r2SCAN+U gives V₂NiO₅ (space group Cc, #9) a theoretical density of 4.95 g cm⁻³ and an energy relative to competing phases of 32 meV per atom.
r2SCAN+rVV10 gives V₂ZrS₅ (space group P1̄, #2) a theoretical density of 3.84 g cm⁻³, an energy relative to competing phases of 35 meV per atom, an energy of cohesion of 5.33 eV/atom and a D(EF) of 0.14 per eV per atom.
r²SCAN gives PdMnGe₂ (space group P2₁/c, #14) a theoretical density of 8.09 g cm⁻³, an energy relative to competing phases of 42 meV per atom, an energy of cohesion of 4.03 eV/atom and a D(EF) of 0.37 per eV per atom.
r²SCAN predicts that a (100) slab of Rh₅CoFe₆ (space group Immm, #71) has a work function of 4.8 eV.
r2SCAN+U gives RhFeO₃ (space group R3m, #160) a theoretical density of 6.40 g cm⁻³ and an energy relative to competing phases of 29 meV per atom.
r²SCAN gives Sn₄Ca (space group R3̄m, #166) a formation energy per atom of -0.3 eV/atom.
r²SCAN gives Al₂ZnCo₃Fe₃Ta₃ (space group Imm2, #44) a theoretical density of 10.75 g cm⁻³, an energy relative to competing phases of 45 meV per atom, an energy of cohesion of 5.35 eV/atom and a D(EF) of 0.25 per eV per atom.
r²SCAN gives InScBa₃N₄ (space group P2₁/c, #14) an average volume per atom of 20 Å^3/atom.